DFT results

Task: estimate the phonons at Γ and the response to a field (r2SCAN+rVV10) result for OsSbTe in P21/c (temperature: 300, bands: hse06, carriers: electrons, doping: 19).
Answer: zero-frequency dielectric constant ε(0) given to AMSET 26.1 and ħω_po 27 meV

Task: estimate the phonons at Γ and the response to a field (r2SCAN+rVV10) result for TlIn5S6 in P21/m.
Answer: zero-frequency dielectric constant ε(0) given to AMSET 20.2 and ħω_po 21 meV

Task: estimate the phonons at Γ and the response to a field (r2SCAN+rVV10) result for cubic cobalt sulfoantimonide in No. 198.
Answer: zero-frequency dielectric constant ε(0) given to AMSET 26.7 and ħω_po 32 meV

Task: estimate the phonons at Γ and the response to a field (r2SCAN+rVV10) result for triclinic NbSe₂Cl₂ in No. 2.
Answer: zero-frequency dielectric constant ε(0) given to AMSET 7.0 and ħω_po 31 meV